Simulation summary

r2SCAN+rVV10 predicts that Hg₂Ge₂As₃P (C2, No. 5) (remark: metallic, and in good metals electrons carry most of the heat) has a bulk modulus divided by modulus of rigidity of 2.04, a longitudinal elastic wave velocity (vl) of 4.01 km s⁻¹, a transverse elastic wave velocity vt of 2.18 km s⁻¹, a mean sound velocity vm of 2.44 km s⁻¹, a Debye characteristic temperature of 251 K and a minimal lattice thermal conductivity (k_min) of 0.56 W m⁻¹ K⁻¹.
r2SCAN+rVV10 predicts that PtTiS₄ (C2/m, No. 12) has a bulk modulus divided by modulus of rigidity of 1.64, a longitudinal elastic wave velocity (vl) of 3.67 km s⁻¹, a transverse elastic wave velocity vt of 2.13 km s⁻¹, a mean sound velocity vm of 2.36 km s⁻¹, a Debye characteristic temperature of 261 K and a minimal lattice thermal conductivity (k_min) of 0.61 W m⁻¹ K⁻¹.
r2SCAN meta-GGA gives LaCu₆Al₆ (Immm, No. 71) (remark: metallic, and in good metals electrons carry most of the heat) a bulk modulus divided by modulus of rigidity of 1.44, a longitudinal elastic wave velocity (vl) of 6.15 km s⁻¹, a transverse elastic wave velocity vt of 3.69 km s⁻¹, a mean sound velocity vm of 4.09 km s⁻¹, a Debye characteristic temperature of 495 K and a minimal lattice thermal conductivity (k_min) of 1.2 W m⁻¹ K⁻¹.
r2SCAN meta-GGA gives SrNi₂S₃ (P4₁2₁2, No. 92) a bulk modulus divided by modulus of rigidity of 5.49, a longitudinal elastic wave velocity (vl) of 4.23 km s⁻¹, a transverse elastic wave velocity vt of 1.62 km s⁻¹, a mean sound velocity vm of 1.84 km s⁻¹, a Debye characteristic temperature of 201 K and a minimal lattice thermal conductivity (k_min) of 0.56 W m⁻¹ K⁻¹.
r2SCAN meta-GGA gives Ni2PtZn4 (I4/mmm) (remark: metallic, and in good metals electrons carry most of the heat) a bulk modulus divided by modulus of rigidity of 2.63, a longitudinal elastic wave velocity (vl) of 4.79 km s⁻¹, a transverse elastic wave velocity vt of 2.41 km s⁻¹, a mean sound velocity vm of 2.70 km s⁻¹, a Debye characteristic temperature of 334 K and a minimal lattice thermal conductivity (k_min) of 0.92 W m⁻¹ K⁻¹.
r2SCAN meta-GGA gives Co₃Si₇ (Im3̄m, No. 229) a bulk modulus divided by modulus of rigidity of 1.53, a longitudinal elastic wave velocity (vl) of 8.32 km s⁻¹, a transverse elastic wave velocity vt of 4.92 km s⁻¹, a mean sound velocity vm of 5.45 km s⁻¹, a Debye characteristic temperature of 702 K and a minimal lattice thermal conductivity (k_min) of 1.9 W m⁻¹ K⁻¹.
r2SCAN meta-GGA gives LaCuSb (P6₃/mmc, No. 194) (remark: metallic, and in good metals electrons carry most of the heat) a bulk modulus divided by modulus of rigidity of 1.57, a longitudinal elastic wave velocity (vl) of 4.27 km s⁻¹, a transverse elastic wave velocity vt of 2.51 km s⁻¹, a mean sound velocity vm of 2.78 km s⁻¹, a Debye characteristic temperature of 283 K and a minimal lattice thermal conductivity (k_min) of 0.61 W m⁻¹ K⁻¹.
r2SCAN meta-GGA predicts that Mg₂CrRh₃ (Cmmm, No. 65) (remark: metallic, and in good metals electrons carry most of the heat) has a bulk modulus divided by modulus of rigidity of 1.86, a longitudinal elastic wave velocity (vl) of 5.64 km s⁻¹, a transverse elastic wave velocity vt of 3.16 km s⁻¹, a mean sound velocity vm of 3.51 km s⁻¹, a Debye characteristic temperature of 431 K and a minimal lattice thermal conductivity (k_min) of 1.1 W m⁻¹ K⁻¹.
r2SCAN meta-GGA predicts that HfNb₃Ga₂C₂ (P3m1, No. 156) (remark: metallic, and in good metals electrons carry most of the heat) has a bulk modulus divided by modulus of rigidity of 1.60, a longitudinal elastic wave velocity (vl) of 6.16 km s⁻¹, a transverse elastic wave velocity vt of 3.60 km s⁻¹, a mean sound velocity vm of 3.99 km s⁻¹, a Debye characteristic temperature of 483 K and a minimal lattice thermal conductivity (k_min) of 1.2 W m⁻¹ K⁻¹.
r2SCAN meta-GGA gives PrAu2In (Fm-3m) (remark: metallic, and in good metals electrons carry most of the heat) a bulk modulus divided by modulus of rigidity of 5.40, a longitudinal elastic wave velocity (vl) of 3.07 km s⁻¹, a transverse elastic wave velocity vt of 1.18 km s⁻¹, a mean sound velocity vm of 1.34 km s⁻¹, a Debye characteristic temperature of 141 K and a minimal lattice thermal conductivity (k_min) of 0.38 W m⁻¹ K⁻¹.
r2SCAN+rVV10 gives NaBrO₂·3H₂O (P1̄, No. 2) a bulk modulus divided by modulus of rigidity of 2.27, a longitudinal elastic wave velocity (vl) of 3.80 km s⁻¹, a transverse elastic wave velocity vt of 2.00 km s⁻¹, a mean sound velocity vm of 2.24 km s⁻¹, a Debye characteristic temperature of 308 K and a minimal lattice thermal conductivity (k_min) of 0.93 W m⁻¹ K⁻¹.
r2SCAN meta-GGA gives Ir₄Ge₃Si (Pm, No. 6) (remark: metallic, and in good metals electrons carry most of the heat) a bulk modulus divided by modulus of rigidity of 2.70, a longitudinal elastic wave velocity (vl) of 4.56 km s⁻¹, a transverse elastic wave velocity vt of 2.27 km s⁻¹, a mean sound velocity vm of 2.55 km s⁻¹, a Debye characteristic temperature of 306 K and a minimal lattice thermal conductivity (k_min) of 0.82 W m⁻¹ K⁻¹.
r2SCAN meta-GGA gives WRh₄Zn₃ (P4/mmm, No. 123) (remark: metallic, and in good metals electrons carry most of the heat) a bulk modulus divided by modulus of rigidity of 2.86, a longitudinal elastic wave velocity (vl) of 5.21 km s⁻¹, a transverse elastic wave velocity vt of 2.55 km s⁻¹, a mean sound velocity vm of 2.86 km s⁻¹, a Debye characteristic temperature of 356 K and a minimal lattice thermal conductivity (k_min) of 1.0 W m⁻¹ K⁻¹.
r2SCAN+rVV10 predicts that Cs₃TlBi₂ (Ibam, No. 72) has a bulk modulus divided by modulus of rigidity of 1.96, a longitudinal elastic wave velocity (vl) of 1.77 km s⁻¹, a transverse elastic wave velocity vt of 0.97 km s⁻¹, a mean sound velocity vm of 1.08 km s⁻¹, a Debye characteristic temperature of 88 K and a minimal lattice thermal conductivity (k_min) of 0.15 W m⁻¹ K⁻¹.
r2SCAN+U predicts that Mg₉V₁₀O₂₄ (P1̄, No. 2) has a bulk modulus divided by modulus of rigidity of 2.28, a longitudinal elastic wave velocity (vl) of 8.16 km s⁻¹, a transverse elastic wave velocity vt of 4.29 km s⁻¹, a mean sound velocity vm of 4.80 km s⁻¹, a Debye characteristic temperature of 651 K and a minimal lattice thermal conductivity (k_min) of 1.9 W m⁻¹ K⁻¹.
r2SCAN meta-GGA gives LaRhPd₂Ga₄ (R3̄m, No. 166) (remark: metallic, and in good metals electrons carry most of the heat) a bulk modulus divided by modulus of rigidity of 2.47, a longitudinal elastic wave velocity (vl) of 4.46 km s⁻¹, a transverse elastic wave velocity vt of 2.28 km s⁻¹, a mean sound velocity vm of 2.56 km s⁻¹, a Debye characteristic temperature of 291 K and a minimal lattice thermal conductivity (k_min) of 0.74 W m⁻¹ K⁻¹.